Simulation summary

Ti_Si at the Σ11 (113)[1-10] symmetric tilt grain boundary in CaF2-type CoSi2, areal solute density 1/0.94 nm⁻² by DFT (r2SCAN) (remark: not checked against measurements; the host has moments that may be an artifact; the fracture surfaces are metastable) -> Rice-Wang change in the work of separation per solute atom (negative if embrittling) (solute at its most stable site on either fracture surface) -0.43 eV, change in the work of separation per area (solute at its most stable site on either fracture surface) -0.07 J/m², free-surface segregation energy from a substitutional site in bulk CoSi2 (negative if bound) (solute at its most stable site on either fracture surface) -1.04 eV